Computed values

| Formula | Symmetry | Case | Theory | Remark | Result |
|---|---|---|---|---|---|
| ZnAlGaSe4 | I-4 | In substituting for Ga, 1 in 5 | mBJ | - | computed maximum bandgap in the neighbourhood of the Fermi energy 2.962 eV; computed HOMO-LUMO energy gap ΔEHL 2.962 eV |
| Cs₂I₆Pd (1 0 0) | I4/mmm | 13.3 Å film | HSE06@PBE | - | computed minimum direct energy gap 1.321 eV |
| BaCa₂F₆ | Immm | - | DFT-PBE | without LO-TO splitting | top zone-centre optical mode 354 cm-1 |
| Ge₂Sc₂Se₅ | P3̄m1 | - | DFT-HSE06 | - | computed minimum direct energy gap 1.200 eV |
| Ge₂O₆Sn | C2/c | - | DFT-r2SCAN | - | average bond length from Sn to its 6 closest atoms 2.076 angstrom |
| ordered Ta₀.₅Nb₀.₅N | Cm | neutral Nb vacancy (6-fold site), 24-atom cell | DFT-r2SCAN | - | mean density of states in a window of roughly ±0.4 eV centred on EF 0.233 states/eV per atom |
| ZrTiTaN3 | P3m1 | W substituting for Ta, 1 in 4 | DFT (LDA) | doubtful: it includes the strain energy of another functional's geometry | substitution energy 1.87 eV |
| α-tin monoxide | P4/nmm | H replacing O, under -0.75% of biaxial strain in the (001) plane, 5% H | PBE+D3(BJ) | - | lattice parameter a 3.808 angstrom; lattice parameter c 4.714 angstrom; average of the 4 shortest interatomic distances from the doping site 2.290 angstrom; change in average atomic volume -1.431 % |
| orthorhombic perovskite SRO (0 0 1) | - | 11.2 Å film | DFT-PBE | doubtful: differences from other cells or methods may come from unequal k-meshes, smearings or other settings | maximum local spin moment 1.019 Bohr magnetons |
| SSe₅W₃ | - | 2D form | HSEsol | doubtful | ionization potential (IP) 5.54 eV |
| ordered GaSb₀.₇₅P₀.₂₅ | P4̄3m | - | DFT-PBE | - | mean density of states in a window of roughly ±0.4 eV centred on EF 0.041 states/eV per atom |
| Hf₃S₅Se | - | As replacing S (site 1 of 2) in a sheet, 20% As | DFT-PBEsol | doubtful | total spin moment per cell 0.360 Bohr magnetons; maximum local spin moment 0.086 Bohr magnetons |
| 3R-MoSSe | - | 2D form, 1 layer | DFT (LDA) | doubtful | EA 4.35 eV |
| AuCu₃Sn₄ (0 1 0) | C2/m | 4.3 Å film | DFT-PBE | - | mean distance to the closest neighbouring atom 2.592 angstrom; slab thickness between the outermost nuclei 2.885 angstrom; shortest interatomic distance 2.576 angstrom |
| N₂ScTi | R3̄m | neutral Ti-on-Sc antisite, 28-atom cell | PW91 | - | mean density of states in a window of roughly ±0.4 eV centred on EF 0.319 states/eV per atom |
| Pb2SSe | R-3m | P substituting for S, 1 in 7 | DFT (LDA) | - | computed HOMO-LUMO energy gap ΔEHL 0.000 eV |